Calculated properties

When PdAu₃Zn₄ (Im3̄m) is calculated with r²SCAN, the spectral bandwidth of optical hyperbolicity is 0.00 eV, the CIE 1976 a,b chroma is 19, the L* is 84, the a* value is 17, the CIE b* is 9 and the minimum ħω_p over polarizations is 8.12 eV.

When Mg3Zn (Cmcm) is calculated with r²SCAN, the spectral bandwidth of optical hyperbolicity is 0.00 eV, the CIE 1976 a,b chroma is 1, the L* is 95, the a* value is 0.00, the CIE b* is -1 and the minimum ħω_p over polarizations is 6.02 eV.

When YNi₂P₂ (I4/mmm) is calculated with r²SCAN, the spectral bandwidth of optical hyperbolicity is 0.00 eV, the CIE 1976 a,b chroma is 1, the L* is 72, the a* value is 1, the CIE b* is 0.00 and the minimum ħω_p over polarizations is 4.04 eV.

We ran r²SCAN on TlGaSe (P3̄m1) and found that its spectral bandwidth of optical hyperbolicity is 0.17 eV, its CIE 1976 a,b chroma is 24, its L* is 70, its a* value is 7, its CIE b* is 24 and its minimum ħω_p over polarizations is 0.06 eV.

When CaIn₇Sn (Cm) is calculated with r²SCAN, the spectral bandwidth of optical hyperbolicity is 0.00 eV, the CIE 1976 a,b chroma is 1, the L* is 92, the a* value is 1, the CIE b* is 0.00 and the minimum ħω_p over polarizations is 5.06 eV.

We ran r²SCAN on Hf₃CBi (Cmcm) and found that its spectral bandwidth of optical hyperbolicity is 0.00 eV, its CIE 1976 a,b chroma is 7, its L* is 73, its a* value is 3, its CIE b* is 6 and its minimum ħω_p over polarizations is 2.68 eV.

When Pt₃CuBi₈ (R3̄) is calculated with r²SCAN+rVV10, the spectral bandwidth of optical hyperbolicity is 0.00 eV, the CIE 1976 a,b chroma is 2, the L* is 85, the a* value is -2, the CIE b* is 1 and the minimum ħω_p over polarizations is 3.67 eV.

We ran r²SCAN on RhB (rhodium monoboride) (P6₃/mmc) and found that its spectral bandwidth of optical hyperbolicity is 0.00 eV, its CIE 1976 a,b chroma is 2, its L* is 71, its a* value is 1, its CIE b* is -2 and its minimum ħω_p over polarizations is 4.57 eV.

We ran r²SCAN on ScZr3Ni2 (Pmc21) and found that its spectral bandwidth of optical hyperbolicity is 0.00 eV, its CIE 1976 a,b chroma is 2, its L* is 75, its a* value is 2, its CIE b* is -1 and its minimum ħω_p over polarizations is 1.76 eV.

When Ca₂Mg₂Hg (I4/mmm) is calculated with r²SCAN, the spectral bandwidth of optical hyperbolicity is 0.00 eV, the CIE 1976 a,b chroma is 6, the L* is 91, the a* value is -2, the CIE b* is 6 and the minimum ħω_p over polarizations is 5.34 eV.

We ran r²SCAN on Mg2AgGe (Fm-3m) and found that its spectral bandwidth of optical hyperbolicity is 0.00 eV, its CIE 1976 a,b chroma is 2, its L* is 88, its a* value is 1, its CIE b* is 2 and its minimum ħω_p over polarizations is 7.48 eV.

We ran r²SCAN on MgAuIn (Pnma) and found that its spectral bandwidth of optical hyperbolicity is 0.00 eV, its CIE 1976 a,b chroma is 4, its L* is 85, its a* value is -4, its CIE b* is -1 and its minimum ħω_p over polarizations is 4.68 eV.